Computed values

Q: What does PBE+D3(BJ) give for beta-TiBr3 in P63/mcm (+2.4% biaxial strain in the (0001) plane)?
A: The calculated energy band gap is 0.00 eV.

Task: estimate the DFT-PBE result for CGe3Ru4 in R3, #146 (+0.5% uniaxial strain along [0001]).
Answer: lowest zone-center optical phonon frequency (negative if imaginary) 117.3 cm-1

Q: What does DFT-PBE give for InAg7O4 in C2/m (remark: doubtful: the average over energy may be far from the value at the Fermi level itself, and can even change the other way)?
A: The electronic density of states near the Fermi level (within about 0.4 eV) is 0.088 states/eV per atom.

When AuIn (phase not stated) is measured, the formation enthalpy is -10.8 kcal/mol (298.15 K).
Q: What does PBE+D3(BJ) give for AuIn in R-3m, #166?
A: The E_f is -0.11 eV atom⁻¹.

Q: What does optB88-vdW give for F4Zr in Ccce, #68?
A: The calculated minimum direct energy gap is 5.408 eV.

Task: estimate the DFT (LDA) result for LaNaO6Sn2 in Fm-3m, #225.
Answer: mean atomic volume 12.8 A^3/atom

Task: estimate the mBJ result for chalcopyrite BeN2Si in I-42d, #122 (+1.6% uniaxial strain along [001]).
Answer: calculated minimum direct energy gap 5.173 eV

Q: What does DFT-r2SCAN give for B3N4Sc in Cm, #8 (remark: doubtful)?
A: The hole effective mass (harmonic mean over directions) is 1.624 mₑ.

Task: estimate the PBE+D3(BJ) result for SSeV in P3m1, #156 (+1.6% biaxial strain in the (0001) plane).
Answer: electronic density of states near the Fermi level (within about 0.2 eV) 0.601 states/eV per atom, spin polarization near the Fermi level 2.17 %, largest on-site spin moment 0.606 Bohr magnetons, E(ε) − E(0) 3.836 meV atom⁻¹ and direction-averaged in-plane stress σ_ip (positive for tension) 2.244 GPa

Q: What does DFT-r2SCAN give for In2AlGaN2As2 in Fmm2?
A: The calculated energy band gap is 0.00 eV.

Task: estimate the DFT-PBEsol result for a two-dimensional structure of S4TaW (+0.75% uniaxial strain in its plane, at right angles to a shortest lattice vector).
Answer: cell length a 3.226 Å, lattice parameter b 5.656 Å, average distance from each atom to its closest neighbor 2.418 Å, thickness between the outermost atoms 3.120 Å, d_min(W–first shell) 2.413 Å and longest W–neighbour distance in the first coordination sphere 2.415 Å

Task: estimate the SevenNet-0 (machine-learned potential) result for F3In4N3 in C2, #5.
Answer: VRH shear modulus G 40.08 GPa, Hill-averaged Young's modulus 106.8 GPa, Voigt-Reuss-Hill Poisson ratio ν_VRH 0.333, speed of sound (longitudinal, polycrystalline) 4.997 km/s, shear sound speed (polycrystalline) 2.502 km/s and θ_D from elastic constants 342.8 K

Q: What does DFT-HSE06 give for Al3P2Sb in P3m1, #156?
A: The calculated energy band gap is 0.80 eV.

Task: estimate the PBE+D3(BJ) result for Ga2In2SSe3 in P3m1, #156 (-1.5% biaxial strain in the (0001) plane) (remark: doubtful).
Answer: lattice parameter c 16.41 Å

Q: What does DFT-r2SCAN give for a two-dimensional structure of PtSe2 (+1% biaxial strain in its plane)?
A: The calculated minimum direct energy gap is 1.589 eV.

Q: What does PET-MAD-S 1.6 (machine-learned potential) give for Cd6SSe3Te2 in C2/m, #12 (remark: without LO-TO splitting)?
A: The maximum zone-center phonon frequency (no LO-TO splitting) is 220 cm-1.

As measured, NiSnZr (MgAgAs type, F-43m) has a density of 7.81 g/cm³ (X-ray density, X-ray powder diffraction).
Q: What does DFT-PBE give for NiSnZr in P-62m, #189?
A: The ρ is 8.196 g cm⁻³, the average distance from each atom to its closest neighbor is 2.655 Å, the cell length a is 6.923 Å, the lattice parameter c is 3.933 Å and the mean distance between the tin site and the 12 closest atoms is 2.960 Å.

Task: estimate the revPBE result for Au4P4PbSn in Amm2, #38 (-2.25% biaxial strain in the (001) plane) (remark: doubtful).
Answer: DOS at the Fermi level 0.332 states/eV per atom

Q: What does DFT-PBEsol give for Al3Ga2N7Sc2 in Cm, #8 (-2.4% biaxial strain in the (001) plane)?
A: The cell length a is 9.158 Å, the lattice parameter b is 4.198 Å, the lattice parameter c is 6.807 Å, the ρ is 5.243 g cm⁻³, the average distance from each atom to its closest neighbor is 2.003 Å and the d_min(Sc–first shell) is 2.099 Å.

Q: What does DFT-PBE give for ordered Sc0.75In0.25N in Cmmm, #65?
A: The mean atomic volume is 11.9 A^3/atom.

Task: estimate the DFT-PBEsol result for ordered Ba0.25Sr0.75F2 in R-3m, #166 (-1% biaxial strain in the (0001) plane).
Answer: calculated minimum direct energy gap 6.848 eV

Q: What does DFT-r2SCAN give for AgRb5Se3 in P-62m, #189 (remark: doubtful: it includes the strain energy of another functional's geometry)?
A: The E_f is -1.00 eV atom⁻¹.

Q: What does DFT-r2SCAN give for ordered Ge0.75Si0.25 in P3m1, #156 (+1.5% biaxial strain in the (0001) plane)?
A: The mean atomic volume is 22.6 A^3/atom.

Task: estimate the PW91 result for Co4Al3Fe in P4/mmm (+3% biaxial strain in the (100) plane, other dimensions held).
Answer: magnetic moment 0.67 Bohr magnetons per atom

Task: estimate the DFT-PBEsol result for Cd3Cu2P10 in R3m, #160.
Answer: hole effective mass (harmonic mean over directions) 0.312 mₑ

Task: estimate the PET-OMAD-S (machine-learned potential) result for Ti6InAlC2 in P4/mmm (remark: without LO-TO splitting).
Answer: maximum zone-center phonon frequency (no LO-TO splitting) 681 cm-1

Task: estimate the DFT-PBEsol result for AlInS3 in P63/mmc, #194 (remark: doubtful: it includes the strain energy of another functional's geometry).
Answer: E_f -0.77 eV atom⁻¹

Q: What does DFT-PBEsol give for ordered InP0.5Sb0.5 in P3m1, #156?
A: The bulk modulus K is 51 GPa.

Q: What does DFT-r2SCAN give for GaB5N4As2 in P3m1 (remark: doubtful: it includes the strain energy of another functional's geometry)?
A: The E_f is -0.53 eV atom⁻¹.

Task: estimate the DFT-PBEsol result for ordered ZnS0.5Se0.5 in P3m1, #156.
Answer: calculated energy band gap 1.29 eV

Task: estimate the DFT-PBE result for wurtzite CdTe in P63mc (+2.25% shear strain between [0001] and [1-100]).
Answer: E(ε) − E(0) 0.641 meV atom⁻¹ and τ 0.255 GPa

Q: What does SCAN give for Ge2HfSi2Ti in C2, #5?
A: The electronic density of states near the Fermi level (within about 0.2 eV) is 0.328 states/eV per atom.